Simulation summary

Mg3 S2 Se1 Te1 Zn1 (Pm) was studied in DFT-PBEsol, where its m_e* equals 0.19 m_e.
Cs2 S2 Se2 Sn2 Sr1 (C2/m) was studied in DFT-PBEsol, where its m_e* equals 0.33 m_e.
Cd3 Ga1 In2 P3 Se3 (Cm) was studied in DFT-r2SCAN, where its m_e* equals 0.08 m_e.
O2 Rb1 Tl1 (R-3m) was studied in DFT-PBEsol, where its m_e* equals 0.27 m_e.
Ba1 Bi2 O2 S3 Sr1 (Cm) was studied in OFR2 (remark: doubtful), where its m_e* equals 0.48 m_e.
Within AM05, magnesium boron nitride (P6_3/m) is found to have a m_e* of 0.32 m_e.
Within DFT-r2SCAN, Al2 Po4 Sr1 (I422) is found to have a m_e* of 0.26 m_e.
Within DFT-r2SCAN, Ge8 Si3 Sn1 (Pmm2) is found to have a m_e* of 0.28 m_e.
Ag1 Au3 Br3 I1 (Cm) was studied in r²SCAN+SOC, where its m_e* equals 0.60 m_e.
Ba3 Cd1 Mg2 O6 (C2) was studied in WC, where its m_e* equals 0.41 m_e.
Within r²SCAN+D3(BJ), As2 Ba1 Mg2 P2 Sr3 (Cm) is found to have a m_e* of 0.43 m_e.
Within DFT-PBEsol, BaSnN2 (I-42d) is found to have a m_e* of 0.28 m_e.
Within N12, O5 Sc2 Se1 Sr3 (P4/mmm) is found to have a m_e* of 0.69 m_e.
Within PBEsol+D3, Cd3 In2 S8 Zn2 (F222) is found to have a m_e* of 0.15 m_e.
Within DFT-r2SCAN, ScAlN2 (R3m) (at 4 GPa) (remark: doubtful) is found to have a m_e* of 1.71 m_e.
Within mBEEF, Ag3 S2 Te2 V1 (Cmm2) (remark: doubtful) is found to have a m_e* of 3.53 m_e.
Sb2 Se1 Si2 Te5 (P1) was studied in optPBE-vdW, where its m_e* equals 0.13 m_e.
Ba1 Ir1 Ni1 O6 Sr1 (F-43m) was studied in DFT-r2SCAN (remark: doubtful), where its m_e* equals 5.20 m_e.
Within BLYP+D4, Be2Mg2STe3 (Pmm2) is found to have a m_e* of 0.38 m_e.
Within BLYP, Ag3 As1 Na3 Sb1 (R3m) is found to have a m_e* of 0.21 m_e.
Cu2GaAlTe2Se2 (C2) was studied in DFT-r2SCAN, where its m_e* equals 0.12 m_e.
Within DFT-PBEsol, Rb1 Se1 Tl1 (F-43m) is found to have a m_e* of 0.53 m_e.
Ga1 In2 La1 O6 (R-3) was studied in r²SCAN+rVV10, where its m_e* equals 0.36 m_e.
Within DFT-PBEsol, magnesium titanate (R32) is found to have a m_e* of 1.80 m_e.